Task: estimate the hybrid DFT (HSE06) result for Pb6Sn2Se2AsTe5 (Cm) (far pair).
Answer: calculated largest spacing between adjacent energy levels near the Fermi level 0.574 eV and calculated E$_{LUMO}$ − E$_{HOMO}$ 0.000 eV

Task: estimate the WC result for Cm$_{3}$CdO$_{4}$ (Pm$\bar{3}$m, no. 221) (remark: not the ground state).
Answer: magnetization M 2.51 μB/atom

Task: estimate the PBEsol+SOC result for a neutral In vacancy defect (VIn) (site 1 of 2) in RbScIn$_{2}$Cl$_{6}$ (R3, no. 146) (30-site supercell).
Answer: total magnetization of the cell 1.001 μB, maximum spin magnetic moment on a single atom 0.368 μB and largest orbital moment magnitude on any atom 0.001 μB

Q: What does DFT-PBEsol give for a neutral Mo vacancy (site 2 of 3) in WMo3N2 (P-4m2) (24-atom cell, from the pure elements)?
A: The formation enthalpy is 1.60 eV.

Q: What does MN12-SX give for a substitutional Cu impurity at the Al site (CuAl) in NiAs-type AlAs (P6$_{3}$/mmc, no. 194) (16.7% Cu doping)?
A: The near-Fermi-level density of states (DOS, window half-width ≈ 0.4 eV) is 0.290 states/eV per atom.

Q: What does DFT-PBEsol give for InGaAlSb$_{3}$ (P3m1, no. 156)?
A: The bulk modulus K is 48 GPa.

Q: What does DFT (r2SCAN) give for In$_{3}$GaAl$_{3}$N$_{7}$ (Cm, no. 8)?
A: The volume is 12.6 Å3/atom.

Q: What does PET-OMat-S (machine-learned potential) give for Ni8Sn2Sb (Immm)?
A: The volume is 13.8 Å3/atom.